DFT results

clean TiN (100) facet, reaction toluidine → C7H8N* + H* (by C-H scission, on the surface's metal atoms; toluidine = p-toluidine), 1.16 nm² cell, gas at 10 Pa by transition-state theory on rev-vdW-DF2//r2SCAN+rVV10 (remark: this method missed its lab check on sticking probabilities; assumes that the H is carried off) => log10 of the net rate per site in s⁻¹ at 150 °C, ignoring competing reactions -4.5, log10 of the net rate per site in s⁻¹ at 250 °C, ignoring competing reactions -3.5, log10 of the net rate per site in s⁻¹ at 350 °C, ignoring competing reactions -3.1, log10 of the net rate per site in s⁻¹ at 450 °C, ignoring competing reactions -2.7
amorphous SiO2 with 4.1×10¹⁴ OH/cm², reaction O-H* + Hf(NO3)4 → O-Hf(NO3)3* + HNO3 at a full inhibitor layer of acetic acid (bound by AcOH + OH* → C2H3O2* + H2O; 3.4 per nm²), 1.45 nm² cell, gas at 10 Pa by transition-state theory on ωB97M-V//r2SCAN+rVV10 (remark: not checked against measurements; one patch of a glass that a learned potential made; the slab has a lower form; with estimated vibrations) => log10 of the net rate per site in s⁻¹ at 150 °C, ignoring competing reactions -6.6, log10 of the net rate per site in s⁻¹ at 250 °C, ignoring competing reactions -4.8, log10 of the net rate per site in s⁻¹ at 350 °C, ignoring competing reactions -4.6